HSE06 run on H at an interstitial site in amorphous In-Ga oxide (In:Ga = 1:2 at. ratio) (remark: a learned potential made the glass; not checked against measurements; leaves out levels buried in the valence band; some of its traps are shallow in r2SCAN, and may ionise in a larger cell) finished: standard deviation over sites of the filled Kohn-Sham defect level (charge -1, as a hydroxyl beside two trapped electrons) = 0.40 eV
optB88-vdW//rev-vdW-DF2 run on atomic C adlayer on Ni(111), 0.85 nm² cell (remark: not checked against measurements; the surface itself rearranges; at best metastable in rev-vdW-DF2; may be far too high, as forms that rebuild the surface were set aside) finished: mean formation energy per adsorbate (11.8 per nm², against CH4(g) and H2(g)) = 1.75 eV
RPBE//r²SCAN+rVV10 run on rearranged form of amorphous Si3N4 with F and NH, after replacing 5.2 N per nm² by 3 F each, removal of one surface atom as SiF4(g), 1.16 nm² cell (remark: not checked against measurements; a rebuilt layer, which a real surface needn't reach; an upper bound; one patch of a glass that a learned potential made) finished: removal energy (at the easiest site found, with any ligands taken from the surface) = -1.14 eV
PBEsol + defect scattering theory run on Sc-Al compound ScAl in Pm-3m (remark: not checked against measurements; this defect holds the excess only below a site fraction of about 1e-03 at 400 °C) finished: residual resistivity per at.% of excess Al (dilute limit, with Sc vacancy as the compensating defect) = 27.0 μΩ cm
ωB97M-V//ωB97X-D3(BJ) run on formation of MoO(OH)Br2Cl from MoO2Br2 and HCl via gas-phase addition finished: Eckart tunneling factor at the highest transition state (100 °C) = 1.8, Eckart tunneling factor at the highest transition state (200 °C) = 1.4, Eckart tunneling factor at the highest transition state (300 °C) = 1.3, Eckart tunneling factor at the highest transition state (400 °C) = 1.2
harmonic transition-state theory on r²SCAN+rVV10//rev-vdW-DF2 run on reaction of adsorbed Ta(CH3)2 with adsorbed H to form adsorbed Ta(CH3) and adsorbed CH4 on the Si-terminated (10-12) facet of TaSi2 (remark: the same calculation in rev-vdW-DF2 missed its lab check on barriers) finished: log10 of the forward rate constant in s⁻¹ (200 °C, per site at unit coverages) = 3.3, log10 of the forward rate constant in s⁻¹ (300 °C, per site at unit coverages) = 5.0, log10 of the forward rate constant in s⁻¹ (400 °C, per site at unit coverages) = 6.3, log10 of the backward rate constant in s⁻¹ (300 °C, per site at unit coverages) = 0.7
RPBE ΔSCF on r²SCAN+rVV10 geometries run on clean RuAl(110), surface Ru atom (bonded to H, 6 Al and 4 Ru, and to Cl of the adsorbate; 0.1 Å above the adsorbate-free surface's top heavy atom) beside reacted HCl (split into Cl (on Al and Ru) and H (on Ru)), coverage 1.00 per nm² (remark: its lab check passed, but had no case like this; its calibration, in a metal, may not carry over; other products may be lower) finished: core-level Ru 3d5/2 binding energy (from the Fermi level, calibrated to one measured line) = 278.82 eV
dielectric-dependent range-separated hybrid r²SCAN run on Ti-adatom defect on free-standing monolayer PdS2 in the pentagonal phase (remark: such values missed their lab check) finished: transition level above valence band (+1/0) = -0.11 eV, transition level below conduction band (+1/0) = 2.87 eV, transition level relative to the vacuum level (+1/0) = -6.64 eV, transition level above valence band (0/-1) = 1.98 eV, transition level below conduction band (0/-1) = 0.77 eV, transition level relative to the vacuum level (0/-1) = -4.55 eV
HSE06 on r²SCAN geometries run on amorphous In-Ga-Zn-O (In:Ga:Zn = 1:2:1), O atom (bonded to 1 In and 2 Ga at 1.80 to 2.09 Å), defect-free, quenched sample 4 (remark: such values missed their lab check; a learned potential made the glass) finished: quadrupole coupling C_Q of ¹⁷O = 6.85 MHz
r²SCAN-D4//PBE0-D3(BJ) run on gas-phase reaction IrCl(PF3)2 + SiH4 → IrH(PF3)2 + SiH3Cl (remark: not checked against measurements) finished: reaction enthalpy at 298 K = 53.5 kJ/mol
r²SCAN+rVV10 run on Hf0.75Zr0.25O2 in the tetragonal P42/nmc structure with Ga replacing 6.25% of the cations, charge-balanced by vacancies on 1.56% of the O sites, stress-free, one quasi-random Hf23Zr7Ga2O63 cell (remark: the tetragonal cell is distorted, and is tetragonal only on average) finished: effective coordination number of Ga = 4.2, mean bond length of Ga = 1.890 Å, effective coordination number of Hf = 6.5, mean bond length of Hf = 2.129 Å, effective coordination number of Zr = 6.6, mean bond length of Zr = 2.147 Å
ωB97M-V/SMD//B3LYP-D4 with no outer waters run on [Cu(NH3)3(OH)]+ (solvent: water), square planar, doublet finished: HOMO energy = -9.322 eV, LUMO energy (may be a diffuse state) = 0.065 eV, continuum solvation energy = -318.6 kJ/mol, dipole moment (about the center of mass) = 10.11 D